1. CaRb$_2$Cl$_2$I$_2$ in I4/mmm, neutral rubidium interstitial, simulation box of 35 atoms: vdW-DF3-opt2 calculated largest gap near E$_F$ 3.836 eV, calculated occupied-unoccupied gap 0.000 eV